Calculated properties

1. Y8CN3 (R-3m), yttrium-site tantalum (Ta_Y) (next to 3 N), 1 out of 32: HSE12s density of states within about 0.4 eV of the Fermi level 0.554 states/eV per atom